Q: What does DFT (PBEsol) give for a neutral missing hafnium atom (next to 4 C and 2 N) in Hf4C3N (space group Pm-3m) (32-atom cell)?
A: The density of states N(E) averaged over approximately EF ± 0.4 eV is 0.183 states/eV per atom.